CsAgNpS<sub>3</sub> [Cmcm, orthorhombic] was studied in r2SCAN+rVV10, where its rms displacement of Np along the a axis at 298 K equals 0.074 angstrom, its √⟨u_b²⟩ of Np at 298 K equals 0.102 angstrom, its rms displacement of Np along c at 298 K equals 0.073 angstrom, its rms displacement of S along the a axis at 298 K equals 0.099 angstrom, its √⟨u_b²⟩ of S at 298 K equals 0.109 angstrom and its rms displacement of S along c at 298 K equals 0.095 angstrom. Within r2SCAN, Lu<sub>5</sub>Y<sub>3</sub>O<sub>12</sub> [I2<sub>1</sub>2<sub>1</sub>2<sub>1</sub>, orthorhombic] is found to have a vibrational free energy F<sub>vib</sub> at T = 50 K of 58 meV/atom, a vibrational free energy F<sub>vib</sub> at T = 100 K of 57 meV/atom, a vibrational free energy F<sub>vib</sub> at T = 200 K of 47 meV/atom, a vibrational free energy F<sub>vib</sub> at T = 298 K of 29 meV/atom, a vibrational free energy F<sub>vib</sub> at T = 600 K of -64 meV/atom and a vibrational free energy F<sub>vib</sub> at T = 1000 K of -244 meV/atom. Pr<sub>4</sub>C<sub>2</sub>Cl<sub>5</sub> [Immm, orthorhombic] was studied in r2SCAN, where its resistivity ρ at 300 K equals 150 μΩ cm. NaErS<sub>2</sub> [R-3m, rhombohedral] was studied in r2SCAN, where its slope of the VB edge energy vs. temperature at T = 300 K in a fixed cell equals 0.27 meV/K, its zero-point renormalization of the valence band maximum at fixed lattice parameters equals 93 meV and its VB edge energy shift ΔE<sub>v</sub> at 300 K excluding lattice expansion equals 141 meV. Cu2Sb-type MnAlGe [P4/nmm] was studied in PBEsol, where its majority-spin plasma energy equals 2.5 eV, its majority-spin electron–phonon coupling constant λ equals 0.23, its transport e-ph coupling strength of majority-spin electrons equals 0.28, its plasma frequency of the minority-spin carriers equals 1.5 eV, its density of states at the Fermi energy in the minority spin channel equals 0.59 per eV per atom and its EPC constant λ for minority-spin electrons equals 1.73. Measurements on Sr5Nb4O15 (phase not stated) find a density of 5.49 g/cm³ (from XRD lattice parameters). Sr<sub>5</sub>Nb<sub>4</sub>O<sub>15</sub> [P-3c1, trigonal] was studied in r2SCAN, where its energy above the convex hull equals 0.0 meV/atom, its cohesive energy per atom equals 6.44 eV/atom and its ρ equals 5.45 g/cm^3. VSF<sub>3</sub> [P2<sub>1</sub>/c, monoclinic] was studied in r2SCAN+U, where its single-axis rms displacement u<sub>rms</sub> (V, 298 K) equals 0.103 angstrom, its single-axis rms displacement u<sub>rms</sub> (S, 298 K) equals 0.120 angstrom and its single-axis rms displacement u<sub>rms</sub> (F, 298 K) equals 0.141 angstrom. GaSnON [Pca2<sub>1</sub>, orthorhombic] (600 K) was studied in r2SCAN+rVV10, where its frequency ω at which the normalized cumulative κ<sub>L</sub> reaches 50% equals 43 cm-1 and its frequency ω at which the normalized cumulative κ<sub>L</sub> reaches 90% equals 126 cm-1. Within r2SCAN and HSE06, HgCo(SCN)<sub>4</sub> (mercury tetrathiocyanatocobaltate) [I-4, tetragonal] is found to have a total (electronic + ionic) dielectric constant of 5. La<sub>2</sub>CuAlS<sub>5</sub> [Cmc2<sub>1</sub>, orthorhombic] (300 K) was studied in r2SCAN, where its cubic anharmonic force as a percentage of the harmonic force at classical thermal displacements equals 18, its 100 × τ<sub>4ph</sub>⁻¹/τ<sub>total</sub>⁻¹ for heat-carrying modes equals 11 and its coherence contribution to lattice thermal conductivity in percent equals 11. In2AlF9 [P321] was studied in r2SCAN, where its maximum e<sub>33</sub> over all directions equals 0.28 C/m2, its max. longitudinal piezo coefficient d equals 3.6 pC/N, its maximum shear piezoelectric coefficient d equals 7.2 pC/N, its hydrostatic charge coefficient d<sub>h</sub> (absolute value) equals 0.0 pC/N, its largest longitudinal piezoelectric voltage constant equals 67.8 mV m/N and its largest squared electromechanical coupling factor for thickness-shear vibration equals 3.2 %. Within r2SCAN, Ca<sub>3</sub>Hf<sub>2</sub>ZrN<sub>6</sub> [C2/m, monoclinic] is found to have an energy above the convex hull of 1 meV/atom, a cohesive energy per atom of 6.25 eV/atom, a ρ of 6.90 g/cm^3 and an energy of formation including the spin-orbit interaction of -1.799 eV/atom. Electrons in Mg6ZrO8 [Fm-3m] was studied in r2SCAN + spin-orbit coupling, where its absolute Seebeck coefficient S(T = 300 K) at doping level N = 1e+18 cm⁻³ equals -369 μV/K, its absolute Seebeck coefficient S(T = 300 K) at doping level N = 1e+19 cm⁻³ equals -182 μV/K, its absolute Seebeck coefficient S(T = 300 K) at doping level N = 1e+20 cm⁻³ equals -50 μV/K and its absolute Seebeck coefficient S(T = 300 K) at doping level N = 1e+21 cm⁻³ equals -72 μV/K. Conduction-band electrons in KLiPO<sub>3</sub>F·H<sub>2</sub>O [P2<sub>1</sub>/c, monoclinic] was studied in HSE06 + spin-orbit coupling, where its absolute Seebeck coefficient S(T = 600 K) at doping level N = 1e+18 cm⁻³ equals -505 μV/K, its absolute Seebeck coefficient S(T = 600 K) at doping level N = 1e+19 cm⁻³ equals -309 μV/K and its absolute Seebeck coefficient S(T = 600 K) at doping level N = 1e+20 cm⁻³ equals -133 μV/K. Ca4Al2Si2O11 [C2] was studied in r2SCAN, where its wavenumber ν̃ of the most intense IR line equals 1083 cm-1, its intensity of the strongest IR band equals 1227 km/mol, its total integrated IR intensity equals 14502 km/mol and its highest polar LO phonon frequency equals 1142 cm-1. PaCl5 [C2/c] was studied in r2SCAN+rVV10 and r2SCAN, where its electron Fröhlich parameter α<sub>e</sub> equals 12.9 and its mean energy of the longitudinal polar phonons equals 27 meV.